## Ca2Pt4ZnGe3 in P-4m2
r²SCAN results
abs(CQ) for Zn: 3.08 MHz
highest Zn NQR frequency: 0.923 MHz

## Na3Ce2ThS6 in C2/m
r²SCAN results
magnitude of the Ce spin magnetic moment with spin-orbit coupling: 1.09 μB